{"compound": "CsCoFeO4", "space_group": "I-4", "method": "r2SCAN", "ρ [g cm⁻³]": 3.76, "E_hull (compound itself excluded from the hull) [meV/atom]": 32, "E_coh per atom [eV atom⁻¹]": 4.58}
{"compound": "Rb2CuScCl6", "space_group": "Fm-3m", "method": "HSE06", "computed VBM–CBM gap [eV]": 3.70}
{"compound": "K2TlBiCl6", "space_group": "Pc", "method": "r²SCAN with spin-orbit coupling", "VBM spin splitting (r2SCAN) [meV]": 9, "Rashba parameter at the VBM (r2SCAN) [eV Å]": 0.07, "r2SCAN share of the spin texture along one axis near the VBM [%]": 99, "overall weight of one spin axis in the VB-edge spin texture with the r2SCAN meta-GGA [%]": 99, "r2SCAN spin splitting at the conduction band minimum [meV]": 22}
{"compound": "CuAu3", "space_group": "Pmmn", "method": "r2SCAN", "heat of formation [eV atom⁻¹]": -0.01, "measured": "CuAu3 (phase not stated): formation enthalpy = -16.1 kJ/mol (298 K)"}
{"compound": "CsAu2As", "space_group": "P4/nmm", "method": "r²SCAN+rVV10", "atomic volume [A^3/atom]": 29.7}
{"compound": "NbFeSi", "space_group": "Pnma", "method": "PBEsol", "net spin moment [μ_B/atom]": 0.00}
{"compound": "Tl7Fe2F11", "space_group": "Pm", "method": "PBEsol", "computed E_g^dir [eV]": 0.30}
{"compound": "NaGa(CO3)2", "space_group": "R-3", "method": "r2SCAN", "atomic volume [A^3/atom]": 10.1}
{"compound": "AgFeSe2", "space_group": "Pna21", "method": "r²SCAN+rVV10", "largest atomic magnetic moment [Bohr magnetons]": 3.42, "μ_0M_s [T]": 0.00, "energy of the lowest non-ferromagnetic order relative to the ferromagnetic state [meV per magnetic atom]": -466}
{"compound": "Nd4O4Se3", "space_group": "Amm2", "method": "r²SCAN+rVV10", "ρ [g cm⁻³]": 6.68, "E_hull (compound itself excluded from the hull) [meV/atom]": -22, "measured": "density = 6.86 g/cm³ (X-ray density)"}
{"compound": "Na3AsS3", "space_group": "R3c", "method": "PBE", "bulk modulus B_0 [GPa]": 17}
{"compound": "Ni6PdPt", "space_group": "P4/mmm", "method": "PBE", "atomic volume [A^3/atom]": 12.2}